compound & space group & case & method & remark & result \\
\hline
Li3SbS4 & I-42m & P_Sb center, site fraction 1/8 & PBEsol & - & substitution energy -0.72 eV \\
Rh3S8 & R-3 & P_S center (4-fold site), site fraction 1/24 & LDA & doubtful: it includes the strain energy of another functional's geometry & substitution energy -0.87 eV \\
NbTa3C2N2 & Pmm2 & - & r2SCAN & - & density of states within about 0.4 eV of the Fermi level 0.485 states/eV per atom \\
Ta4SiSe8 & F-43m & Bi substituting for Si, 1 in 4 & HSE06 & - & substitution energy -0.36 eV \\
chalcopyrite InAgTe2 & - & Mo_Ag center, Mo doping level: 25% & r2SCAN & - & lattice constant a 6.510 Å; lattice constant c 13.00 Å \\
NiCoB2 & C2/m & - & LAK & doubtful: it includes the strain energy of another functional's geometry & formation energy -0.13 eV/atom \\
Ag3PdLa4 & P4/mmm & - & PET-OMat-S (machine-learned potential) & - & lowest optical phonon at the zone centre (negative if imaginary) 21.31 cm⁻¹ \\
Pt2MoGe3 (110) & Pmc21 & thickness t = 10.1 Å & HSE06 & - & calculated band gap 0.00 eV \\
Al6AuPd5 & P2/m & neutral Au_Pd center (site 2 of 3), supercell of 24 atoms & MS-PBEl & - & density of states within about 0.4 eV of the Fermi level 0.247 states/eV per atom \\
SnNbTi2 & P4/mmm & - & r2SCAN+SOC & - & density of states within about 0.4 eV of the Fermi level 0.834 states/eV per atom \\
WMo2Cr & P4mm & (110) surface, 8.7 Å film & r2SCAN & - & mean distance to the nearest neighbour 2.551 Å; distance between the film's outermost nuclei 6.572 Å; shortest distance between two atoms 2.456 Å \\
ReCoSr2O6 (010) & P21/c & thickness t = 11.0 Å & r2SCAN & not the ground state; doubtful & electron affinity 4.41 eV \\
TiHfN2 & C2/m & - & PET-OMat-S (machine-learned potential) & without LO-TO splitting & highest zone-center phonon 598 cm-1 \\
Bi5Sb7 (010) & Cm & thickness t = 6.6 Å & PBEsol & - & surface energy 0.49 J/m2 \\
LaMg8 & I4/mmm & - & r2SCAN+SOC & - & density of states within about 0.2 eV of the Fermi level 0.388 states/eV per atom \\
ZrSeHI & R3m & - & HLE16 & - & hole mass (harmonic mean over directions) 1.550 m_e \\